* Sn in place of one Si atom 3.8 Å below the Co/Si-terminated CoSi2(110) surface: r2SCAN+rVV10 on rescaled rev-vdW-DF2 geometries (remark: the same calculation in rev-vdW-DF2 missed its lab check on pure metals) substitution energy referenced to solid α-Sn and solid Si 1.77 eV
* one Ag atom filling a monovacancy 3.7 Å beneath the Rh(100) surface: r2SCAN+rVV10 on rescaled rev-vdW-DF2 geometries (remark: the same calculation in rev-vdW-DF2 missed its lab check on pure metals) E_sub (Ag replacing Rh, solid Ag and Rh as references) 1.11 eV
* single Zn-for-Ta substitution in the uppermost atomic plane of Ta(110): BEEF-vdW on rescaled rev-vdW-DF2 geometries (remark: the same calculation in rev-vdW-DF2 missed its lab check on pure metals) E_sub (Zn replacing Ta, solid Zn and Ta as references) -0.33 eV, seg. energy (ref. like site at depth 4.6 Å, negative favors this site) -0.78 eV
* O in place of one Si atom 4.5 Å below the Si-terminated hexagonal MoSi2(10-11) surface, oxygen relaxes away from the ideal site: rev-vdW-DF2 (remark: this method missed its lab check on pure metals) formation energy of substitutional O on the Si site relative to H2O(g) − H2(g) and Si(s) 2.92 eV